| Crystal | Space group | Case | Method | Remark | Result |
|---|---|---|---|---|---|
| Ta$_2$O$_5$ glass | - | one triplet O2 molecule, at one cell's bottleneck, in a ring of 6 Ta and 6 O atoms, centred 1.67 Å from the nearest atom of the undisturbed glass, closest contact O to O 2.32 Å | PBE0-D3(BJ) on r2SCAN+rVV10 geometries | not checked against measurements; a learned potential made the glass; bonds of the glass change; the search can miss sites where the gas takes an electron or reacts | barrier to permeation (highest point of the easiest path through the glass, relative to the free gas) 2.43 eV; barrier to diffusion (highest point of the easiest path through the glass, relative to the lowest site) 2.23 eV |
| Sigma 3 (112)[1$\bar{1}$0] symmetric tilt GB in fcc iridium | - | pulled along its normal at 0 K with the lateral lattice held, 32-site bicrystal 2.7 Å across at its narrowest with boundaries 13 Å apart, 450 eV cutoff, strain counted from the clean bicrystal's length, tension positive | DFT (PBEsol) | - | normal stress (at 0% strain) 0.6 GPa; normal stress (at 3% strain) 16.7 GPa; normal stress (at 6% strain) 27.5 GPa; normal stress (at 9% strain) 33.7 GPa; normal stress (at 12% strain) 38.7 GPa; normal stress (at 12.75% strain) 39.2 GPa |
| reconstructed clean m-HfO$_2$(001) surface, subsequently with S substituted for O at 2.8 nm⁻² | - | recoil ejection of Hf from the surface, kick along the outward normal to the Hf atom, which has 4 Hf-O and 2 Hf-S bonds to the surface and lies 1.16 Å below the highest atom, 1.06 nm² cell at 0 K, one trajectory after a recoil of 16.98 eV | r2SCAN molecular dynamics | - | angle of its flight from the normal (as the HfOS comes clear) 33 degrees; kinetic energy of its lateral motion (as the HfOS comes clear) 0.38 eV; kinetic energy of its rotation and vibration (as the HfOS comes clear) 0.71 eV; kinetic energy of the slab (as the HfOS comes clear) 2.73 eV; largest displacement in the slab (as the HfOS comes clear) 1.10 Å |
| a-InGaZnO (In:Ga:Zn = 1:4:1) | - | Zn atom (bonded to 5 O at 1.95 to 2.42 Å), defect-free, quenched sample 6 | r2SCAN meta-GGA | such values missed their lab check; a learned potential made the glass | quadrupole coupling C_Q of ⁶⁷Zn 20.2 MHz; field-gradient asymmetry η 0.87 |
| monoclinic As$_2$Se$_3$ | P2$_1$/c | Sc incorporated on the As sublattice (Sc$_{\mathrm{As}}$), on the 4e site with 3 Se neighbours at a mean 2.42 Å | DD-RSH-CAM | a further charge may be stable | highest stable charge 2 e |
| initially bare Pd(111), after adsorbing 22.9 O per nm² | - | removal of one surface atom as Pd(g), 0.79 nm² cell | r2SCAN+rVV10 | not checked against measurements; a rebuilt layer, which a real surface needn't reach; an upper bound; its electronic state is in doubt; r2SCAN+rVV10's magnetism here may be an artefact | removal energy (at the easiest site found, with any ligands taken from the surface) 5.22 eV |
| bare wurtzite ZnO(10-10) | - | ordered monolayer of the carboxylic acid C13H23F3O2 (R-COOH → RCOO* + H*, R = 12,12,12-trifluorododecyl, H* on a surface anion), 2.98 molecules per nm², 1 per cell | rev-vdW-DF2 | not checked against measurements | reaction energy per molecule (from the uncoated surface and the gas, negative if favourable) -3.25 eV; reaction energy per area (from the uncoated surface and the gas, negative if favourable) -9.7 eV/nm² |
| Co interstitial within a freestanding 1T-HfS$_2$ monolayer | - | - | rev-vdW-DF2 | the same atoms are lower as another defect; not checked against measurements | formation energy when neutral (from hcp Co) 1.24 eV |
| 4H-CSi | - | defect pair of Mg incorporated on the Si sublattice and Mg incorporated on the Si sublattice (Mg$_{\mathrm{Si}}$–Mg$_{\mathrm{Si}}$), 4H polytype, charge -1, spin 3/2, on the hexagonal site of Si and the quasi-cubic site of Si, about C1 symmetry, nucleus: C with 3 Si at 1.82 to 1.84 Å and 1 Mg at 2.09 Å, 3.24 Å from the atom with the most spin | r2SCAN on HSE06 geometries | - | net spin on the atom (in its Voronoi cell) 0.128 electrons |
| YAG (Al$_5$O$_{12}$Y$_3$) | Ia$\bar{3}$d | Cu incorporated on the Al sublattice (Cu$_{\mathrm{Al}}$), on the 16a site with 6 O neighbours at a mean 1.92 Å | DD-RSH-CAM | this method missed its lab check on levels | emission width at 300 K (electron capture at charge 0) 0.82 eV |
| NTa$_2$ | P$\bar{3}$1m | S diffusing interstitially, at rest S takes a site of N and pushes that atom out, in the fastest direction, within the (001) plane, under 1 bar of S2, as if the solution stayed dilute and no compound formed | r2SCAN+rVV10 + harmonic transition-state theory on rescaled r2SCAN geometries and vibrations | not checked against measurements; the lowest interstitial has a host atom off its site, which may take a high barrier to reach; in the undisturbed crystal it would dissolve less, bind to vacancies more strongly and perhaps move faster; one saddle of the network is mostly a move of host atoms, with an assumed prefactor; reaching this path from the most stable site may cost more | log10 of the permeability in atoms/(m s) (100 °C) -33.4; log10 of the permeability in atoms/(m s) (400 °C) -10.9; log10 of the permeability in atoms/(m s) (800 °C) -0.4 |
| amorphous In-Zn oxide (In:Zn = 1:5) | - | Zn atom (bonded to 4 O; 2.22 Å from the defect) at an O vacancy (charge +2; the missing O was bonded to 2 In and 2 Zn; nearest metals In at 2.2 Å, Zn at 2.2 Å, In at 2.4 Å, Zn at 2.5 Å and Zn at 3.2 Å) | HSE06 on r2SCAN geometries | such values missed their lab check; a learned potential made the glass; the structure isn't a minimum in HSE06 | quadrupole coupling C_Q of ⁶⁷Zn 32.6 MHz |
| scission of the Ge–O linkage in Ge(GeH$_3$)$_2$(OH)–OGeH$_3$ (cluster representing the native oxide on Ge) by HF in water | - | 3 further explicit waters, etchant at 1 mol/L, associative path | r2SCAN-D4/SMD//B3LYP-D4 | this method missed its lab check | Gibbs energy of the reactant complex relative to the separated reactants (25 °C) 7.0 kJ/mol; Gibbs energy of the first transition state relative to the separated reactants (Ge-F forms and H transfer, 25 °C) 44.7 kJ/mol; Gibbs energy of the intermediate relative to the separated reactants (adduct, 25 °C) 18.5 kJ/mol; Gibbs energy of the second transition state relative to the separated reactants (Ge-O breaks, 25 °C) 21.6 kJ/mol; Gibbs energy of the product complex relative to the separated reactants (25 °C) 8.7 kJ/mol |
| reaction CoCp(CO)2* → Co(cyclo[CCHCHCHCH])(CO)2* + H* on Co/Si-terminated CoSi(100) precovered with 1.9 (Cp) per nm² | - | 1.56 nm² cell | optB88-vdW//rev-vdW-DF2 | the same calculation in rev-vdW-DF2 missed its lab check on clean surfaces' barriers; an adsorbed state may be short-lived | activation barrier from the adsorbed reactant 0.37 eV |
| S/Rh(100) with 13.9 S atoms nm⁻² adsorbed on the originally clean surface | - | removal of one surface atom as Rh(g), 1.15 nm² cell | r2SCAN+rVV10 | not checked against measurements; a rebuilt layer, which a real surface needn't reach; an upper bound; r2SCAN+rVV10's magnetism here may be an artefact | removal energy (at the easiest site found, with any ligands taken from the surface) 6.29 eV |
| orthorhombic Sb$_2$Se$_3$ | - | As incorporated on the Se sublattice (As$_{\mathrm{Se}}$), on the 4c site with 5 Sb neighbours at a mean 3.00 Å, in the growth that favours it most, with chemical potentials relative to the elements of 0 eV for As and -0.44 eV for Se | r2SCAN+rVV10 with HSE06 band edges | not checked against measurements | formation energy with Fermi level at valence band top (charge +4) -0.69 eV; formation energy with Fermi level at valence band top (charge +3) -0.15 eV; formation energy with Fermi level at valence band top (charge +2) 0.78 eV; formation energy with Fermi level at valence band top (charge +1) 0.64 eV; formation energy with Fermi level at valence band top (charge -1) 1.29 eV; formation energy with Fermi level in mid gap 0.58 eV |